Calculated properties

r2SCAN+U run on trigonal TlCrTeO₆ [P3̄1c, no. 163] finished: density = 7.35 g/cm³, energy above competing phases = 0 meV/atom
r2SCAN meta-GGA run on PrAg2In [Fm-3m] finished: density = 8.66 g/cm³, energy above competing phases = -6 meV/atom, states at Fermi level = 0.32 per eV per atom
r2SCAN meta-GGA run on cubic NaAu₃O₄ [Pm3̄n, no. 223] finished: density = 10.82 g/cm³, energy above competing phases = 32 meV/atom, cohesive energy = 3.32 eV/atom, states at Fermi level = 0.33 per eV per atom
r2SCAN meta-GGA run on orthorhombic Ba₂Sc₂O₅ [Ima2, no. 46] finished: density = 5.03 g/cm³, energy above competing phases = 33 meV/atom, cohesive energy = 6.33 eV/atom
r2SCAN+rVV10 run on orthorhombic perovskite CaTiO₃ finished: density = 4.08 g/cm³, energy above competing phases = -41 meV/atom, cohesive energy = 6.65 eV/atom; vs experiment: density = 4 g/cm³ (perovskite, specific gravity)
r2SCAN+rVV10 run on tetragonal ordered CaTe₀.₇₅S₀.₂₅ [P4̄m2, no. 115] finished: density = 3.28 g/cm³, energy above competing phases = 300 meV/atom, cohesive energy = 4.20 eV/atom
r2SCAN meta-GGA run on cubic Ti₄Ta₃Ni [Im3̄m, no. 229] finished: density = 10.05 g/cm³, energy above competing phases = 173 meV/atom, cohesive energy = 5.84 eV/atom, states at Fermi level = 1.32 per eV per atom
r2SCAN meta-GGA run on tetragonal Ba₂OTe [P4/nmm, no. 129] finished: density = 4.68 g/cm³, energy above competing phases = 231 meV/atom, cohesive energy = 4.55 eV/atom
r2SCAN meta-GGA run on monoclinic TiNb₂C₂ [C2/c, no. 15] finished: density = 6.64 g/cm³, energy above competing phases = 53 meV/atom, cohesive energy = 7.26 eV/atom, states at Fermi level = 0.66 per eV per atom
r2SCAN meta-GGA run on Ti3ZnN [Pm-3m] finished: density = 5.43 g/cm³, energy above competing phases = 23 meV/atom, cohesive energy = 5.04 eV/atom, states at Fermi level = 0.61 per eV per atom
r2SCAN meta-GGA run on orthorhombic Sc₅Sn₄ [Cmce, no. 64] finished: density = 5.37 g/cm³, energy above competing phases = 4 meV/atom, cohesive energy = 4.41 eV/atom, states at Fermi level = 0.37 per eV per atom
r2SCAN meta-GGA run on monoclinic Mg₃Se₂S [Cc, no. 9] finished: density = 2.91 g/cm³, energy above competing phases = 18 meV/atom, cohesive energy = 3.71 eV/atom
r2SCAN meta-GGA run on tetragonal Na₂Ca₂Ta₃O₁₀ [I4/mmm, no. 139] finished: density = 6.21 g/cm³, energy above competing phases = 73 meV/atom, cohesive energy = 6.42 eV/atom, states at Fermi level = 0.09 per eV per atom
DFT (PBEsol) run on tetragonal Mg₅Au₄Bi [P4/mmm, no. 123] finished: density = 9.73 g/cm³, energy above competing phases = 12 meV/atom, states at Fermi level = 0.33 per eV per atom
r2SCAN+rVV10 run on orthorhombic Y₄O₄S₃ [Amm2, no. 38] finished: density = 4.66 g/cm³, energy above competing phases = 24 meV/atom, cohesive energy = 6.67 eV/atom
r2SCAN meta-GGA run on Ti3Al [P63/mmc] finished: density = 4.28 g/cm³, energy above competing phases = -41 meV/atom, cohesive energy = 4.70 eV/atom, states at Fermi level = 0.53 per eV per atom; vs experiment: density = 4.2 g/cm³